First-principles data

When the first transition state in the aqueous oxidation of the Ga-P bond of GaCl2(H2O)-PH2 (a cluster model of GaP) by H2O2 (3 further explicit waters, etchant at 1 mol/L, multistep oxidation; at this point: P-O forms, O-O breaks and H transfer) is calculated with ωB97M-V/SMD//B3LYP-D4 (remark: probably too high, as this functional overestimates saddles with a long O-O bond), the WBI of the Ga–P bond to the leaving group is 0.88, the IAO partial charge of the central Ga is 0.81 e and the IAO atomic charge on the departing P atom is -0.01 e.